Crystal  Space group  Case  Theory  Remark  Result
tetragonal RuFeV2Ta4  No. 123  superlattice with a 1 + 1 repeat  WC  doubtful  MAE (positive for easy axis) -0.057 meV atom⁻¹
C15 Mn2Zr  No. 227  -  DFT-LDA  doubtful  MAE (positive for easy axis) 0.000 meV atom⁻¹; magnetocrystalline anisotropy energy density (positive for an easy axis) 0.000 MJ/m³; μ_orb of the most magnetic element -0.002 μB